{"formula": "amorphous InGaZnO4", "case": "O atom (bonded to 3 Ga; 3.59 Å from the defect) at interstitial H (charge +1; as a hydroxyl; nearest metals Zn at 2.2 Å, In at 2.6 Å, Ga at 2.7 Å, In at 2.8 Å and Ga at 2.9 Å)", "xc": "DFT-r2SCAN", "remark": "not checked against measurements; a learned potential made the glass; without the cell's charged background, about 0.2 eV higher per unit of positive charge; with the core hole its sign may differ", "initial-state O 1s binding-energy shift (relative to its element's mean in the defect-free film) [eV]": 0.75, "initial-state O 1s binding-energy shift (relative to the same atom without the defect) [eV]": 0.01}
{"formula": "Pmmn Cu3Al(100) with one adsorbed F atom per cell", "case": "92 Å² surface cell, with the a axis shorter than b", "xc": "DFT-r2SCAN", "remark": "not checked against measurements", "fraction of reflected electrons that keep their in-plane wavevector": 0.83, "fraction of electrons reflected into another band": 0.22}
{"formula": "gaseous Ir(dmae)⁻", "case": "quartet, anion of: (2-dimethylaminoethoxo)iridium", "xc": "ωB97M-V//ωB97X-D3(BJ)", "remark": "a ground state's spin is unsure", "electronic energy of the doublet relative to the quartet [eV]": 0.14}
{"formula": "diamond cubic Si", "sg": "Fd-3m", "case": "Hᵢ-Feᵢ pair, charge +1, spin 1, about Cs symmetry, nucleus: Si with 4 Si at 2.34 to 2.53 Å and 1 Fe at 2.35 Å, 2.35 Å from the atom with the most spin", "xc": "r2SCAN on HSE06 geometries", "remark": "rough, as it's sensitive to the k-mesh; the isotropic part lacks core polarization", "isotropic ²⁹Si hyperfine coupling a [MHz]": 13.6, "axial ²⁹Si hyperfine coupling b (A∥ = a + 2b) [MHz]": 2.30}
{"formula": "α-quartz SiO₂", "case": "Feᵢ, charge +2, spin 2, about C1 symmetry, nucleus: O with 2 Si at 1.66 to 1.67 Å and 1 Fe at 2.25 Å, 2.25 Å from the atom with the most spin", "xc": "r2SCAN on HSE06 geometries", "net spin on the atom (in its Voronoi cell) [electrons]": 0.046}
{"formula": "TiN(001)/m-ZrO₂(010)/TiN(001) stack with 5.5 excess O nm⁻² and an interstitial O", "case": "N = 9.2×10¹³ cm⁻², 2.5 Å from the electrode's outermost plane at interface 1", "xc": "LAK", "remark": "one site in one model; not checked against measurements", "formation energy at the electrode's Fermi level (against O2 molecules) [eV]": -1.86}
{"formula": "Mo(OH) adsorbed on Mo(110)", "xc": "rev-vdW-DF2", "remark": "this method missed its lab check", "formation energy (against Mo(s), H2O(g) and H2(g)) [eV]": 0.07}
{"formula": "(0001) surface of β-Si₃N₄ covered by 6.0 NH₂ and 6.0 NH per nm²", "case": "reaction N-H* + Zr(NMe2)4 → N-Zr(NMe2)3* + HNMe2 (first ligand exchange), lateral cell area of 1.50 nm²", "xc": "HSE06-D3(BJ)//r2SCAN+rVV10", "remark": "r2SCAN+rVV10 missed its lab check on barriers", "activation barrier (from the adsorbed state) [eV]": 0.70, "transition-state energy (relative to the separated reactants) [eV]": -0.27, "reverse barrier (from the adsorbed products) [eV]": 0.55, "overall barrier (largest rise from any state to a later one, desorption included) [eV]": 0.70}
{"formula": "reaction Ru(C6H6)(tmm)* → Ru(CH2C(CH)CH2)(C6H6)* + H* on Ru(0001)", "case": "tmm: trimethylenemethane", "xc": "RPBE//rev-vdW-DF2", "energy of the transition state relative to the gas-phase reactant [eV]": 0.59}
{"formula": "bare W(110)", "case": "Mo(CO)6 adsorbed on a full inhibitor layer of pyrrole (bound by pyrrole → C4H4N* + ½ H2; 4.7 per nm²), 1.48 nm² cell, gas at 10 Pa", "xc": "transition-state theory on r2SCAN+rVV10", "remark": "not checked against measurements; with estimated vibrations", "log10 of the equilibrium fractional coverage by the intact molecule, ignoring reactions (250 °C)": -6.8}
{"formula": "loss of one Br atom from adsorbed WBr₂ to the surface, forming WBr* and Br*, on Si-terminated WSi₂(112) in the tetragonal phase", "xc": "RPBE//rev-vdW-DF2", "activation barrier from the adsorbed reactant [eV]": 0.40}
{"formula": "ZrSiO4", "sg": "I41/amd", "case": "vacancy of Zr, charge -3, spin 1/2, about Cs symmetry, nucleus: O with 1 Si at 1.69 Å and 1 Zr at 2.37 Å, with the most spin", "xc": "DFT-HSE06", "remark": "this charge is never the stable one; the state is in doubt", "net p spin on the atom (in its PAW sphere) [electrons]": 0.698}
{"formula": "P42/nmc tetragonal Hf₀.₅Zr₀.₅O₂ containing 3.12% titanium on the metal sites", "case": "fully relaxed, single Zr₁₆Hf₁₅TiO₆₄ SQS", "xc": "r2SCAN+rVV10", "remark": "not checked against measurements", "mean optical permittivity": 4.98}
{"formula": "beta-Ga2O3", "sg": "C2/m", "case": "Ge on Ga's site next to a vacancy of Ga, in the lowest form on its migration path", "xc": "DFT-PBEsol", "remark": "not checked against measurements", "relaxation volume (charge -2, Fermi level at the valence band top) [Å³]": 0.7, "relaxation volume (charge -2, Fermi level at the conduction band bottom) [Å³]": -13.9}
{"formula": "F on O's site in amorphous In-Ga oxide (In:Ga = 2:1)", "case": "at an O site originally bonded to Ga at 1.84 Å, In at 2.11 Å, In at 2.20 Å, Fermi level at the conduction band minimum, against ½F2 and ½O2", "xc": "HISS", "remark": "a learned potential made the glass; not checked against measurements; one site in one model", "formation energy (charge +1) [eV]": -0.54, "formation energy (charge -1) [eV]": 0.83}
{"formula": "Ti at the Σ11 (113) symmetric tilt boundary about [1-10] in fcc Rh", "case": "occupying Rh lattice sites, 8.35 solutes per nm²", "xc": "PBEsol + Landauer transport", "remark": "the same calculation in r2SCAN missed its lab check on pure metals' clean boundaries; may not be converged", "specific resistance added to the clean boundary's [fΩ m²]": 0.452, "specific resistance [fΩ m²]": 0.653, "mean electron reflection probability [%]": 60.5, "Landauer conductance per area [×10¹⁵ S/m²]": 0.9262}
{"formula": "the gas-phase dissociative electron attachment e⁻ + Nb(O)H2 → Nb(O)H + H⁻", "xc": "CCSD(T)//ωB97X-D3(BJ)", "remark": "not checked against measurements; some of this molecule's thresholds have a large triples correction", "thermochemical threshold energy at 0 K [eV]": 2.20}
{"formula": "HF-induced Si-Si cleavage of the SiGe model cluster Si(GeH₃)(SiH₃)(OH)-SiH₃ in water", "case": "extra explicit waters: 3, etchant: 1 M, mechanism: associative", "xc": "ωB97M-V/C-PCM//B3LYP-D4", "remark": "this method missed its lab check; the change with temperature is unreliable", "log10 of the Eyring rate per bond in s⁻¹ (80 °C, 1 mol/L of etchant)": -4.1}
{"formula": "an O vacancy near the interface of amorphous HfO2 on amorphous InGaZnO4", "case": "0.9 Å into the amorphous InGaZnO4 from interface 2, at a site bonded to 2 Ga + 1 Hf, Fermi level at the VBM of amorphous InGaZnO4, against O2 molecules", "xc": "DFT-HSE06", "remark": "one site in one model; not checked against measurements", "formation energy (charge 0) [eV]": 4.50}
{"formula": "free pair of neutral aluminum and titanium atoms", "case": "lowest-energy state found, with respect to the isolated atoms", "xc": "scalar-relativistic r2SCAN", "remark": "not checked against measurements; r2SCAN's free Ti atom has a configuration that isn't the lowest in CCSD(T)", "interaction energy (0.8 Å apart) [eV]": 164.7, "interaction energy (0.9 Å apart) [eV]": 108.7, "interaction energy (1 Å apart) [eV]": 70.42, "interaction energy (1.1 Å apart) [eV]": 45.30, "interaction energy (1.2 Å apart) [eV]": 28.95, "interaction energy (1.3 Å apart) [eV]": 18.81}
{"formula": "amorphous HfO₂ with 6.7 OH per 100 Å² of surface", "case": "reaction O-H* + HfCp(NMe2)3 → O-Hf(C5H5)(NMe2)2* + HNMe2 (HfCp(NMe2)3 = (cyclopentadienyl)tris(dimethylamido)hafnium) at a full inhibitor layer of ethanethiol (bound by EtSH + OH* → C2H5S* + H2O; 3.3 per nm²), less one molecule per cell,, slab cell with a surface area of 1.19 nm²", "xc": "optB88-vdW//r2SCAN+rVV10", "remark": "not checked against measurements; a spectator ligand has slipped on or left its metal; one patch of a glass that a learned potential made", "reaction energy (from the separated reactants to the adsorbed products) [eV]": -1.17}
{"formula": "Ga6 Y1", "sg": "P4/nbm", "case": "r2SCAN-relaxed structure", "xc": "HSE06 + Boltzmann transport with a constant relaxation time", "remark": "the same calculation in r2SCAN missed its lab check on Hall coefficients for a constant mean free path; so anisotropic that a polycrystal's value can lie far from the mean", "ordinary weak-field Hall coefficient at 295 K (negative if electron-like) (field along a) [×10⁻¹⁰ m³/C]": -3.35, "ordinary weak-field Hall coefficient at 295 K (negative if electron-like) (field along c) [×10⁻¹⁰ m³/C]": 0.385, "ordinary weak-field Hall coefficient at 295 K (negative if electron-like) (averaged over directions) [×10⁻¹⁰ m³/C]": -2.10}
{"formula": "amorphous mixed oxide of indium, gallium and zinc in the atomic proportions 1:4:1", "case": "O atom (neighbours Ga at 1.81 Å (which has 4 O), Ga at 1.84 Å (4 O), Ga at 2.27 Å (4 O); 2.72 Å from the defect) at an O vacancy holding one H (charge 0; as H on metal; the missing O was bonded to 2 Ga and 1 Zn; nearest metals Ga at 1.8 Å, Ga at 2.0 Å, Zn at 2.1 Å, Ga at 2.9 Å and Ga at 3.6 Å)", "xc": "LAK on r2SCAN geometries", "remark": "a learned potential made the glass; it may ionize in a larger cell; this form is never the stable one in HSE06", "net s spin on the atom (in its PAW sphere) [electrons]": 0.014, "net p spin on the atom (in its PAW sphere) [electrons]": 0.036}
{"formula": "gas-phase dissociative electron attachment e⁻ + Mo(NtBu)2(NMe2) → Mo(NtBu)(NMe2)⁻ + NtBu", "xc": "B2GP-PLYP-D3(BJ)//ωB97X-D3(BJ)", "remark": "not checked against measurements; spin-contaminated", "thermochemical threshold energy at 0 K [eV]": 4.53}
{"formula": "amorphous In-Zn oxide (In:Zn = 1:5)", "case": "O atom (bonded to 1 In and 3 Zn; 3.86 Å from the defect) at interstitial H (charge -1; as H on metal; nearest metals Zn at 1.7 Å, Zn at 1.9 Å, Zn at 2.3 Å, Zn at 2.6 Å and Zn at 3.1 Å)", "xc": "DFT-r2SCAN", "remark": "such values missed their lab check; a learned potential made the glass; usually not the lowest form at this charge", "quadrupole coupling C_Q of ¹⁷O [MHz]": -2.15, "field-gradient asymmetry η": 0.71}
{"formula": "ZrO₂ in the polar orthorhombic Pca2_1 structure with Sc replacing 6.25% of the cations and O vacancies on 1.56% (compensating) and 1.56% (uncompensated) of the O sites", "case": "cell and ions relaxed to zero stress, single Zr₃₀Sc₂O₆₂ SQS cell, single-domain state, 1 along the long axis, 3 along P measured from the fluorite phase", "xc": "DFT (LDA)", "remark": "not checked against measurements", "piezoelectric constant e33 [C/m²]": -1.78, "piezoelectric constant e31 [C/m²]": -0.73, "piezoelectric constant e32 [C/m²]": -1.46, "piezoelectric constant e15 [C/m²]": -0.08, "piezoelectric constant e24 [C/m²]": 0.84}
{"formula": "Si substituting for Al at the metastable form of the coincidence interface of RuAl(110) with O-terminated α-quartz SiO2(0001)", "case": "one solute per 1.26 nm² of interface, lattice-matched at 10:6 surface cells with a 0° twist, mismatch strain of 1.1% and -1% taken up by SiO₂", "xc": "DFT-PBEsol", "remark": "the same calculation in r2SCAN missed its lab check; an idealized interface, with no sites tried inside the SiO2; the partner has distorted; the clean interface may be only metastable; the interface was relaxed in a higher electronic state; the conductor would break within itself first; the fracture surfaces are metastable; the bare oxygen-rich face may have a lower form", "Rice-Wang change in the work of separation per solute atom (negative if embrittling) (solute on the RuAl fracture surface) [eV]": 0.11}
{"formula": "Lu1 Si1", "sg": "Cmcm", "case": "Va_Si", "xc": "r2SCAN + dilute-defect thermodynamics", "remark": "not checked against measurements", "effective formation energy at low temperature (stoichiometric crystal) [eV]": 2.11}
{"formula": "Zr on Cl's site in free-standing monolayer ZrNCl (β)", "xc": "rev-vdW-DF2", "remark": "a shallow level, mostly set by the cell's size; depends on the cell's size; such values missed their lab check", "transition level above valence band (+1/0) [eV]": 1.49, "transition level below conduction band (+1/0) [eV]": 0.42, "transition level relative to the vacuum level (+1/0) [eV]": -5.39}
{"formula": "wurtzite GaN alloyed with B at 4.17% of the cation sites", "case": "fully relaxed, single Ga₄₆B₂N₄₈ SQS", "xc": "DFT-HSE06", "remark": "this method missed its lab check", "theoretical band gap (counting any defect levels) [eV]": 3.3}
{"formula": "supported Cu5 cluster on the bare (10-10) facet of ZnO in the wurtzite (B4) structure", "case": "unreacted adsorbed state", "xc": "r2SCAN+rVV10", "remark": "this method missed its lab check", "energy of the heaped or upright form less the flat-lying form [eV]": 0.42}
{"formula": "O_i in the W(110)/a-Al₂O₃/W(110) stack with 6.2 excess O per nm²", "case": "N = 8.8×10¹³ cm⁻², 1.3 Å from the electrode's outermost plane at interface 2", "xc": "DFT-HSE06", "remark": "one site in one model; only its sign was checked against measurements", "shift of the electron barrier (positive if the effective work function rises) [eV]": 0.07}